freestanding (110)-oriented ZrO2 thin film 4 cation layers thick, cut from the ferroelectric orthorhombic Pca2_1 phase, polar axis [001], no adsorbates by r2SCAN+rVV10 (remark: not checked against measurements) -> surface stress along the cell's 5.08 Å edge (positive if tensile) -2.75 N/m, surface stress perpendicular to the cell's 5.08 Å edge (positive if tensile) 0.90 N/m, magnitude of the shear surface stress along the cell's 5.08 Å edge 0.01 N/m